First-principles data

r²SCAN+SOC run on tetragonal Ti2RuNiBi2 in I-42d, -0.8% biaxial strain in the (001) plane finished: hole mass (harmonic mean over directions) = 0.731 m_e, energy relative to the unstrained cell = 1.687 meV/atom, mean in-plane stress, positive in tension = -1.766 GPa
PBEsol run on cubic PbSrBiSbO6 in F-43m finished: hole mass (harmonic mean over directions) = 0.643 m_e